HSEsol run on rhombohedral Y3InO6 [R3, rhombohedral] finished: effective mass of electrons = 0.43 mₑ
r²SCAN run on hexagonal LaLuO3 [P6_3/mmc, hexagonal] finished: effective mass of electrons = 0.44 mₑ
mTASK run on TlGeI3 [R-3] finished: effective mass of electrons = 0.60 mₑ
GGA-PBEsol run on monoclinic Al2In2SnO8 [C2/m, monoclinic] finished: effective mass of electrons = 0.29 mₑ
DFT-LDA run on orthorhombic MgZrTiO5 [Cmc2_1, orthorhombic] finished: effective mass of electrons = 2.10 mₑ
MS0 run on rhombohedral LiRhSe2 [R-3m, rhombohedral] finished: effective mass of electrons = 0.62 mₑ
r²SCAN run on hexagonal Li2Ca2SbBi [P-6m2, hexagonal] finished: effective mass of electrons = 0.41 mₑ
r²SCAN run on tetragonal InBAl2Sb4 [I-4, tetragonal] (remark: doubtful) finished: effective mass of electrons = 0.20 mₑ
LDA (VWN) run on SbGaO3 [Pcca] finished: effective mass of electrons = 0.36 mₑ
BEEF-vdW run on orthorhombic Cd5S3Te2 [Imm2, orthorhombic] (remark: doubtful: the gap is so narrow that the bands may be inverted) finished: effective mass of electrons = 0.07 mₑ
DFT-LDA run on RbHg2InSe4 [I222] finished: effective mass of electrons = 0.20 mₑ
r²SCAN run on tetragonal Rb2LiIrCl6 [I4/m, tetragonal] (remark: doubtful) finished: effective mass of electrons = 0.84 mₑ